DFT results

| compound | system | theory | remark | result |
|---|---|---|---|---|
| (2×1)-reconstructed Si0.5Ge0.5(100) surface with each dimer atom terminated by one chlorine atom | etch step (*Ge)(*Si)(*SiCl)GeCl + Cl2(g) → (*Si)(*SiCl)GeCl2 + *GeCl (Cl2 breaking the Ge-Ge back bond), at the Ge that starts bonded to Cl at 2.16, Si at 2.40, Si at 2.47 and Ge at 2.44 Å, whose 2.44 Å bond breaks, 1.22 nm² cell | transition-state theory on r²SCAN+rVV10 | this method missed its lab check on barriers; a lower path may exist; one random arrangement of the alloy | base-10 logarithm of the reaction rate in s⁻¹ per unoccupied site, starting from the gaseous reactant at 1 Torr and 25 °C -15.5; base-10 logarithm of the reaction rate in s⁻¹ per unoccupied site, starting from the gaseous reactant at 1 Torr and 250 °C -8.0; base-10 logarithm of the reaction rate in s⁻¹ per unoccupied site, starting from the gaseous reactant at 1 Torr and 600 °C -3.9; log₁₀[k(25 °C)/s⁻¹] for reaction from the adsorbed complex -8.9; log₁₀[k(250 °C)/s⁻¹] for reaction from the adsorbed complex -0.3 |
| low-cristobalite SiO2(101) with 4.9 single silanol groups per square nanometre | reaction O-Zr(C5H5)(NMe2)2* + O3 → O-Zr(NMe2)2(C5H5O3)* (oxidant's insertion; following O-H* + ZrCp(NMe2)3 → O-Zr(C5H5)(NMe2)2* + HNMe2; the grafted Zr is bonded to one O of the surface), surface cell area 1.63 nm² | transition-state theory on r²SCAN+rVV10 | not checked against measurements; one determinant describes ozone poorly | log₁₀ of the rate of crossing the barrier from the gas, per free site, in s⁻¹, at p = 1 Torr and T = 200 °C 2.7; log₁₀ of the rate of crossing the barrier from the gas, per free site, in s⁻¹, at p = 1 Torr and T = 300 °C 2.4; log₁₀ of the rate of crossing the barrier from the gas, per free site, in s⁻¹, at p = 1 Torr and T = 400 °C 2.3 |
| hydrogen-terminated silicon (111) with one Si-H bond per top-layer atom | etch step (*Si)3Si• + NF3(g) → (*Si)3SiF + NF2(g) (the dangling bond taking F from NF3), 1.15 nm² supercell | transition-state theory on HSE06-D3(BJ)//r²SCAN+rVV10 | this method missed its lab check on barriers; semilocal DFT tends to lower or remove radicals' barriers | base-10 logarithm of the reaction rate in s⁻¹ per unoccupied site, starting from the gaseous reactant at 1 Torr and 25 °C -0.5; base-10 logarithm of the reaction rate in s⁻¹ per unoccupied site, starting from the gaseous reactant at 1 Torr and 250 °C 1.0; base-10 logarithm of the reaction rate in s⁻¹ per unoccupied site, starting from the gaseous reactant at 1 Torr and 600 °C 2.1; log₁₀[k(25 °C)/s⁻¹] for reaction from the adsorbed complex 8.3 |
| stepped 4H-SiC(000-1) surface with bilayer steps, H-terminated except at the reaction site | reaction SiH4(g) → SiH3* + H* (dissociative adsorption; SiH3 goes to the C atom and H to the Si atom) at an atom of a step's edge and a top atom bonded to it (bare Si and bare C), surface cell area 2.62 nm² | transition-state theory on rev-vdW-DF2//r²SCAN+rVV10 | r2SCAN+rVV10 missed its lab check on barriers | log₁₀ of the rate of crossing the barrier from the gas, per free site, in s⁻¹, at p = 1 Torr and T = 1100 °C 2.6; log₁₀ of the rate of crossing the barrier from the gas, per free site, in s⁻¹, at p = 1 Torr and T = 1350 °C 2.7; log₁₀ of the rate of crossing the barrier from the gas, per free site, in s⁻¹, at p = 1 Torr and T = 1600 °C 2.8 |
| β-Si3N4(0001) with 6.0 NH2 and 6.0 NH per nm² | reaction N-SiH2I* + N → N-SiHI* + NH (hydrogen abstraction by a radical; following N-H* + SiH2I2 → N-SiH2I* + HI; the grafted Si is bonded to one NH of the surface), 1.50 nm² cell | transition-state theory on HSE06-D3(BJ)//r²SCAN+rVV10 | not checked against measurements | base-10 logarithm of the forward reaction rate (s⁻¹ per vacant site) for the gaseous reactant at 1 Torr and 100 °C 1.1; base-10 logarithm of the forward reaction rate (s⁻¹ per vacant site) for the gaseous reactant at 1 Torr and 200 °C 1.9; base-10 logarithm of the forward reaction rate (s⁻¹ per vacant site) for the gaseous reactant at 1 Torr and 300 °C 2.4; base-10 logarithm of the forward reaction rate (s⁻¹ per vacant site) for the gaseous reactant at 1 Torr and 400 °C 2.8 |
| diamond(111), with one H on each top C atom | etch step (*C)3CH + H2O(g) → (*C)3C(OH) + H2(g) (H2O replacing H), 0.88 nm² cell | transition-state theory on HSE06-D3(BJ)//r²SCAN+rVV10 | r2SCAN+rVV10 missed its lab check on barriers | log10 of the rate per vacant site in s⁻¹ for barrier crossing from the gas phase, 1 Torr and 25 °C -65.0; log10 of the rate per vacant site in s⁻¹ for barrier crossing from the gas phase, 1 Torr and 250 °C -35.1; log10 of the rate per vacant site in s⁻¹ for barrier crossing from the gas phase, 1 Torr and 600 °C -18.8; log10 of the rate coefficient in s⁻¹ for crossing the activation barrier from the adsorbed state, 25 °C -58.3 |
| amorphous InGaZnO4 surface bearing 6.9 OH groups per nm² | reaction O-ZrCl3* + H2O → O-ZrCl2(OH)* + HCl (co-reactant's ligand exchange; following O-H* + ZrCl4 → O-ZrCl3* + HCl; the grafted Zr is bonded to one O and one OH of the surface), surface cell area 1.16 nm² | transition-state theory on RPBE//r²SCAN+rVV10 | r2SCAN+rVV10 missed its lab check on barriers; a higher saddle may lie on the way; one patch of a glass that a learned potential made; other bonds change too; the products lie above the transition state; the reference surface relaxed to a lower form | log₁₀ of the rate of crossing the barrier from the gas, per free site, in s⁻¹, at p = 1 Torr and T = 200 °C -0.2; log₁₀ of the rate of crossing the barrier from the gas, per free site, in s⁻¹, at p = 1 Torr and T = 300 °C 0.4; log₁₀ of the rate of crossing the barrier from the gas, per free site, in s⁻¹, at p = 1 Torr and T = 400 °C 0.9; lg(k/s⁻¹), adsorbed state → TS, at 100 °C 2.1; lg(k/s⁻¹), adsorbed state → TS, at 200 °C 4.5; lg(k/s⁻¹), adsorbed state → TS, at 300 °C 6.1 |
| otherwise hydrogen-terminated silicon (001)-(2×1) with one arsenic atom in the nearest equivalent top site not bonded to the reaction site | reaction Si2H6(g) → SiH3* + SiH3* (dissociative adsorption) at the two atoms of one dimer (bare Si and bare Si), no H on As, 2.36 nm² surface cell | transition-state theory on HSE06-D3(BJ)//r²SCAN+rVV10 | r2SCAN+rVV10 missed its lab check on barriers | log₁₀ of the rate of crossing the barrier from the gas, per free site, in s⁻¹, at p = 1 Torr and T = 400 °C 2.4; log₁₀ of the rate of crossing the barrier from the gas, per free site, in s⁻¹, at p = 1 Torr and T = 600 °C 2.4; log₁₀ of the rate of crossing the barrier from the gas, per free site, in s⁻¹, at p = 1 Torr and T = 800 °C 2.4; log₁₀ of the rate of crossing the barrier from the gas, per free site, in s⁻¹, at p = 1 Torr and T = 1000 °C 2.5; lg(k/s⁻¹), adsorbed state → TS, at 400 °C 8.7; lg(k/s⁻¹), adsorbed state → TS, at 600 °C 9.6 |
| clean amorphous HfO2 surface | etch step CH3Cl(g) → CH3 (on 1 O) + Cl (on 1 Hf) (CH3Cl breaking its C-Cl bond), surface unit cell of 1.19 nm² | transition-state theory on rev-vdW-DF2//r²SCAN+rVV10 | not checked against measurements; one patch of a glass that a learned potential made | log10 of the rate per vacant site in s⁻¹ for barrier crossing from the gas phase, 1 Torr and 250 °C -2.5; log10 of the rate per vacant site in s⁻¹ for barrier crossing from the gas phase, 1 Torr and 600 °C -0.7; log10 of the rate coefficient in s⁻¹ for crossing the activation barrier from the adsorbed state, 25 °C -9.2; log10 of the rate coefficient in s⁻¹ for crossing the activation barrier from the adsorbed state, 250 °C 0.1; log10 of the rate coefficient in s⁻¹ for crossing the activation barrier from the adsorbed state, 600 °C 5.0 |
| Ge(001)-(2×1):H surface, apart from the reacting sites | reaction H2O(g) → OH* + H* (dissociative adsorption) at the two atoms of one dimer (bare Ge and bare Ge), surface cell area 2.56 nm² | transition-state theory on rev-vdW-DF2//r²SCAN+rVV10 | r2SCAN+rVV10 missed its lab check on barriers | log₁₀ of the rate of crossing the barrier from the gas, per free site, in s⁻¹, at p = 1 Torr and T = 300 °C 0.3; log₁₀ of the rate of crossing the barrier from the gas, per free site, in s⁻¹, at p = 1 Torr and T = 400 °C 0.6; log₁₀ of the rate of crossing the barrier from the gas, per free site, in s⁻¹, at p = 1 Torr and T = 500 °C 0.8; lg(k/s⁻¹), adsorbed state → TS, at 300 °C 6.6; lg(k/s⁻¹), adsorbed state → TS, at 400 °C 7.4; lg(k/s⁻¹), adsorbed state → TS, at 500 °C 7.9 |
| adsorbate-free GaAs(110) | etch step HF(g) → F (on 1 Ga) + H (on 1 As) (HF splitting its H-F bond, starting over Ga and As), 1.35 nm² supercell | transition-state theory on RPBE//r²SCAN+rVV10 | not checked against measurements | base-10 logarithm of the reaction rate in s⁻¹ per unoccupied site, starting from the gaseous reactant at 1 Torr and 250 °C 2.2; base-10 logarithm of the reaction rate in s⁻¹ per unoccupied site, starting from the gaseous reactant at 1 Torr and 600 °C 2.5; log₁₀[k(25 °C)/s⁻¹] for reaction from the adsorbed complex 8.3; log₁₀[k(250 °C)/s⁻¹] for reaction from the adsorbed complex 10.0 |
| β-ZrF4(100) | ligand transfer F* + BCl3 → Cl* + BFCl2, which hands Cl to a top Zr atom (originally bonded to 6 F; already with 2 Cl in place of as many F), 1.54 nm² cell | transition-state theory on rev-vdW-DF2//r²SCAN+rVV10 | r2SCAN+rVV10 missed its lab check on barriers | log10 of the rate per vacant site in s⁻¹ for barrier crossing from the gas phase, 1 Torr and 150 °C -5.5; log10 of the rate per vacant site in s⁻¹ for barrier crossing from the gas phase, 1 Torr and 250 °C -4.2; log10 of the rate per vacant site in s⁻¹ for barrier crossing from the gas phase, 1 Torr and 350 °C -3.3; log10 of the rate coefficient in s⁻¹ for crossing the activation barrier from the adsorbed state, 150 °C 1.9; log10 of the rate coefficient in s⁻¹ for crossing the activation barrier from the adsorbed state, 250 °C 3.8; log10 of the rate coefficient in s⁻¹ for crossing the activation barrier from the adsorbed state, 350 °C 5.1 |